DFT results

crystal; symmetry; functional; result
SrNi2TeO6; R3; r2SCAN+U shifted to the HSE06 gap; "refractive index n (λ → ∞) 2.00; electronic dielectric constant 4.01; 589 nm refractive index 2.05; double refraction at long wavelengths 0.008; optical anisotropy Δn (589 nm) 0.009; constringence 28"
Li2YScTe4; P2/m; r2SCAN+rVV10 shifted to the HSE06 gap; "refractive index n (λ → ∞) 2.86; electronic dielectric constant 8.18; 589 nm refractive index 3.46; double refraction at long wavelengths 0.182; optical anisotropy Δn (589 nm) 0.526; photon energy at which the direct absorption coefficient reaches 1 μm⁻¹ 2.19 eV"
K3TlCe2Se6; C2/m; r2SCAN+rVV10 shifted to the HSE06 gap; "refractive index n (λ → ∞) 2.59; electronic dielectric constant 6.70; 589 nm refractive index 3.28; double refraction at long wavelengths 0.384; optical anisotropy Δn (589 nm) 0.766; photon energy at which the direct absorption coefficient reaches 1 μm⁻¹ 1.34 eV"
C14H12BrClOS; P1; r2SCAN+rVV10 shifted to the HSE06 gap; "refractive index n (λ → ∞) 1.80; electronic dielectric constant 3.25; 589 nm refractive index 1.85; double refraction at long wavelengths 0.117; optical anisotropy Δn (589 nm) 0.134; constringence 25"
BaPd2O3; I41/amd; r2SCAN shifted to the HSE06 gap; "refractive index n (λ → ∞) 2.35; electronic dielectric constant 5.51; 589 nm refractive index 2.48; double refraction at long wavelengths 0.206; optical anisotropy Δn (589 nm) 0.287; constringence 12"
C6H4N4O3Zn; P21/c; r2SCAN+rVV10 shifted to the HSE06 gap; "refractive index n (λ → ∞) 1.85; electronic dielectric constant 3.41; 589 nm refractive index 1.90; double refraction at long wavelengths 0.414; optical anisotropy Δn (589 nm) 0.455; constringence 20"
SmVO4; I41/amd; r2SCAN shifted to the HSE06 gap; "refractive index n (λ → ∞) 2.02; electronic dielectric constant 4.07; 589 nm refractive index 2.07; double refraction at long wavelengths 0.166; optical anisotropy Δn (589 nm) 0.180; constringence 29"
ordered Ba0.25Sr0.75F2; Pm-3m; r2SCAN shifted to the HSE06 gap; "refractive index n (λ → ∞) 1.47; electronic dielectric constant 2.17; 589 nm refractive index 1.48; constringence 100; photon energy at which the direct absorption coefficient reaches 1 μm⁻¹ 8.95 eV; calculated absorption edge offset above E_g 0.32 eV"
ordered CsBr0.25Cl0.75; Pm-3m; r2SCAN+rVV10 shifted to the HSE06 gap; "refractive index n (λ → ∞) 1.59; electronic dielectric constant 2.52; 589 nm refractive index 1.61; constringence 45; photon energy at which the direct absorption coefficient reaches 1 μm⁻¹ 6.02 eV; calculated absorption edge offset above E_g 0.16 eV"
Rb3Ag2Cl5; Immm; r2SCAN+rVV10 shifted to the HSE06 gap; "refractive index n (λ → ∞) 1.74; electronic dielectric constant 3.04; 589 nm refractive index 1.77; double refraction at long wavelengths 0.046; optical anisotropy Δn (589 nm) 0.053; constringence 38"
Ca3MgO4; Pmmm; r2SCAN shifted to the HSE06 gap; "refractive index n (λ → ∞) 1.80; electronic dielectric constant 3.25; 589 nm refractive index 1.83; double refraction at long wavelengths 0.003; optical anisotropy Δn (589 nm) 0.003; constringence 46"
CsNiVBr6; C2; r2SCAN+U+rVV10 shifted to the HSE06 gap; "refractive index n (λ → ∞) 1.85; electronic dielectric constant 3.43; 589 nm refractive index 1.92; double refraction at long wavelengths 0.048; optical anisotropy Δn (589 nm) 0.071; photon energy at which the direct absorption coefficient reaches 1 μm⁻¹ 2.65 eV"
La6CoGe2S14; P3; r2SCAN shifted to the HSE06 gap; "refractive index n (λ → ∞) 2.40; electronic dielectric constant 5.78; 589 nm refractive index 2.51; double refraction at long wavelengths 0.013; optical anisotropy Δn (589 nm) 0.013; constringence 18"
MgCoMn3O8; C2/m; r2SCAN+U shifted to the HSE06 gap; "refractive index n (λ → ∞) 2.12; electronic dielectric constant 4.49; 589 nm refractive index 2.18; double refraction at long wavelengths 0.182; optical anisotropy Δn (589 nm) 0.216; constringence 24"
NaBa3BiO6; R-3c; r2SCAN shifted to the HSE06 gap; "refractive index n (λ → ∞) 1.96; electronic dielectric constant 3.84; 589 nm refractive index 2.01; double refraction at long wavelengths 0.002; optical anisotropy Δn (589 nm) 0.000; constringence 24"
hexagonal TbInO3; P63cm; r2SCAN shifted to the HSE06 gap; "refractive index n (λ → ∞) 1.96; electronic dielectric constant 3.82; 589 nm refractive index 2.00; double refraction at long wavelengths 0.014; optical anisotropy Δn (589 nm) 0.017; constringence 28"